DFT results

r²SCAN+rVV10 with HSE06 band edges gives the Li_Sr defect in triclinic SrSbS2F (P-1) (most favourable growth environment for this defect, position 2i, (x, y, z) = (0.23, 0.48, 0.11)) (remark: further charges may be stable) a formation energy (EF = Eg/2) of 1.54 eV.